DFT results

Task: estimate the rev-vdW-DF2 result for the band of the antisymmetric Si-C stretch of CH3 bonded to Si (mixed with the rock of CH3 bonded to Si; one mode per cell) at the reacting site before the step O-SiMe3* + InMe3 → O-InMe2* + SiMe4 (earlier: SiMe3(NMe2) binds at O-H and loses NMe2 as HNMe2) on OH-terminated α-cristobalite SiO2(101) with 4.9 single Si-OH groups per nm² (1.6 nm² cell) (remark: not checked against measurements; less sure, as it couples to atoms that were held).
Answer: infrared intensity (per cell, field normal to the surface) 0.1 km/mol